Calculated properties

| Formula | System | Theory | Remark | Result |
|---|---|---|---|---|
| hydroxylated monoclinic HfO2(-111), with 2.3 terminal OH and 2.3 bridging OH per nm² | reaction O-H* + HfCl4 → O-HfCl3* + HCl at a full inhibitor layer of (dimethylamino)trimethylsilane (bound by SiMe3(NMe2) + H* → SiC3H9* + C2H7N; 3.1 per nm²), 1.31 nm² cell | ωB97M-V//r2SCAN+rVV10 | not checked against measurements; a higher saddle may lie on the way; an unconfirmed saddle | transition-state energy (relative to the separated reactants) 2.41 eV; activation barrier (from the adsorbed state) 2.81 eV; shift of the transition-state energy by the inhibitor (inhibited less uninhibited surface, each at its best site) 5.01 eV |
| bare W(110) | reaction WF6 → WF5* + F* at a full inhibitor layer of acetic acid (bound by AcOH → C2H3O2* + ½ H2; 7.4 per nm²), less one molecule per cell,, 1.48 nm² cell | optB88-vdW//r2SCAN+rVV10 | not checked against measurements; from a constrained structure, not a true saddle; the inhibitors move aside, over an unknown barrier | transition-state energy (relative to the separated reactants) 1.19 eV; shift of the transition-state energy by the inhibitor (inhibited less uninhibited surface, each at its best site) 2.84 eV |